DFT results

At the DFT-HSE06 level, the (110) surface of RhVO4 (Cmcm) (ending in V over O, from the bulk band edges) shows an ionization energy of 9.16 eV.
At the DFT-HSE06 level, orthorhombic Rb2Zn3S4(0 1 1) surface (No. 72) (outermost layer ZnS, subsurface Rb, from the bulk band edges) shows an ionization energy of 6.00 eV.
According to DFT-r2SCAN, cubic GeV4S8(1 1 0) surface (outermost layer S, subsurface half a layer of S and V, from the bulk band edges) has an ionization energy of 5.37 eV.
According to DFT-HSE06, the (100) surface of Ba2LaAlTe5 (Cmc21) (ending in Ba2LaAlTe5 over Ba2LaAlTe5, from the bulk band edges) has an ionization energy of 4.93 eV.
At the DFT-HSE06 level, the (102) surface of SrAgSeF (P4/nmm) (ending in AgF over Se, from the bulk band edges) shows an ionization energy of 4.91 eV.
At the r²SCAN+rVV10 level, the (010) surface of C8H12Li2N2O13 (P21/m) (ending in HO2 (out of C2HO2) over 2 H, 2 C (out of C2HO2), O, O, O, 2 C, 3 H, Li2O3N2, 3 H, 2 C, O, O, O and C2HO2, from the bulk band edges) shows an ionization energy of 8.37 eV.
At the DFT-HSE06 level, the (100) surface of SrMgAsF (P4/nmm) (ending in SrMgAsF over SrMgAsF, from the bulk band edges) shows an ionization energy of 4.26 eV.
According to DFT-HSE06, triclinic Ca(H2PO4)2·H2O(-1 2 3) surface (No. 2) (outermost layer H, subsurface H (out of CaH4O5), O (out of HPO2), H2O (out of CaH4O5), O (out of PO2), PO (out of PO2), H, CaH2O4 (out of CaH4O5), HPO (out of HPO2), HPO2, CaH3O5 (out of CaH4O5) and PO2, from the bulk band edges) has an ionization energy of 8.02 eV.